DFT results

* GeSi5 (space group C222), (001) in-plane biaxial strain of +3%, no out-of-plane cell relaxation: rSCAN mean electron effective mass 0.27 electron masses
* tetragonal CaTiO3 (space group I4/mcm), +2.4% uniaxial strain along [100], other dimensions held: DFT (PBEsol) (remark: doubtful) hole mass (harmonic mean over directions) 1.939 m_e
* CdHgSTe (space group P3m1), (11-20) in-plane biaxial strain of +1.5%, no out-of-plane cell relaxation: DFT (r2SCAN) lowest optical phonon at the zone centre (negative if imaginary) 27.88 cm⁻¹
* Hg2InLiS2Se2 (space group P-4), (001) plane strained biaxially by +2%: DFT (PBEsol) hole mass (harmonic mean over directions) 0.263 m_e, energy relative to the unstrained cell 2.505 meV/atom, mean in-plane stress, positive in tension 0.811 GPa
* MoNb5Sn2 (space group P-4m2), (001) in-plane biaxial strain of -3%, no out-of-plane cell relaxation: SOGGA11 density of states within about 0.2 eV of the Fermi level 0.884 states/eV per atom, energy relative to the unstrained cell 45.16 meV/atom, mean in-plane stress, positive in tension -13.11 GPa
* O6SnSrTe (space group P312): DFT (r2SCAN) elastic constant C13 53.93 GPa, elastic constant C33 106.0 GPa, elastic constant C44 42.53 GPa, Poisson's ratio (Hill average) 0.292, longitudinal speed of sound in a polycrystal 5.525 km/s, transverse speed of sound in a polycrystal 2.996 km/s
* Mo7W5 (space group P2/m), (001) plane strained biaxially by -1%: DFT (r2SCAN) energy relative to the unstrained cell 5.034 meV/atom, mean in-plane stress, positive in tension -5.005 GPa
* GeHgLi2S3Se (space group Cm): DFT (r2SCAN) formation energy -0.8 eV per atom
* AlCoRu (space group Pmm2): DFT (PBEsol) (remark: not the ground state) formation energy -0.3 eV per atom
* ordered Ge0.5Si0.5O2 (space group I4_1md), (001) plane strained biaxially by -1.5%: DFT (r2SCAN) energy relative to the unstrained cell 5.938 meV/atom, mean in-plane stress, positive in tension -7.685 GPa
* Al5CoCu2Ni2 (space group P4mm): DFT (PBEsol) (remark: without LO-TO splitting) highest zone-center phonon frequency 394 cm⁻¹
* Ag6Al6MoTi2W (space group Fmmm), ε_[010] = +1.2%, uniaxial: DFT (LDA) density of states within about 0.4 eV of the Fermi level 0.701 states/eV per atom
* Co5Nb (space group Cmmm), ferromagnetic configuration: DFT (PBEsol) lattice constant a 3.548 Å, lattice constant b 10.70 Å, lattice constant c 3.545 Å, density 9.564 g/cm³, mean distance to the nearest neighbour 2.433 Å
* Sr2Nb2O7 (space group Cmc21), -1% uniaxial strain along [100]: hybrid DFT (HSE06) calculated smallest direct gap 4.463 eV [measured: unstrained Sr2Nb2O7 (layered perovskite, Cmc21): band gap = 3.9 eV]
* AgFeIr2 (space group Fm-3m): DFT (LDA) net magnetic moment 0.8 μB per atom
* Al2B6N5P3 (space group P3m1), +2% uniaxial strain along [1-100]: DFT (r2SCAN) volume 9 Å³ per atom
* CuLiO4Sr2 (space group P4/mmm): DFT (PBEsol) lattice constant a 5.515 Å, lattice constant c 3.409 Å, density 4.961 g/cm³, mean distance to the nearest neighbour 2.067 Å
* BaI6K2Sn (space group R3), under an applied pressure of 4 GPa: DFT (PBEsol) hole mass (harmonic mean over directions) 1.463 m_e
* Ba2CuNi3P8 (space group P-4m2), ε_[110] = -3.6%, uniaxial: hybrid DFT (HSE06) density of states within about 0.4 eV of the Fermi level 0.219 states/eV per atom
* rhombohedral bismuth (space group R-3m), ε_[11-20] = +0.75%, uniaxial: DFT (r2SCAN) (remark: doubtful: the k-mesh, or the interpolation on it, may be too coarse) density of states within about 0.2 eV of the Fermi level 0.071 states/eV per atom
* AlBa2Zn (space group Imm2): N12 (remark: doubtful: the k-mesh, or the interpolation on it, may be too coarse) density of states within about 0.2 eV of the Fermi level 0.705 states/eV per atom, mean Fermi velocity 3.744 10⁵ m/s
* La3RhSe2 (space group I4/mmm): AM05 density of states within about 0.2 eV of the Fermi level 0.810 states/eV per atom
* Ag2Al6MoNi (space group Amm2): hybrid DFT (HSE06) density of states within about 0.2 eV of the Fermi level 0.198 states/eV per atom
* S3Zr2 (space group C2/m): optPBE-vdW reflectance at 589 nm 26.67 %, refractive index at 589 nm 1.776, extinction coefficient at 589 nm 1.408, refractive index at 193 nm 2.099, extinction coefficient at 193 nm 2.012